First-principles data

N2H4 adsorbed on bare Pt(111), coverage 0.94 per nm², intact by r²SCAN+rVV10 -> shortest bond from adsorbate N to surface Pt 2.08 Å, largest Δd(N-H) on adsorption 0.011 Å, largest change in N–N bond distance upon adsorption -0.001 Å